First-principles data

Crystal & Symmetry & Functional & Field gradient Vzz (Co) [×10²¹ V/m²] & Field gradient's asymmetry (Co) & Quadrupole coupling size (Co) [MHz] & Highest NQR line (Co) [MHz] \\
\hline
LaY2Co6 & P6/mmm & r2SCAN & 3.09 & 0.52 & 31.4 & 6.53 \\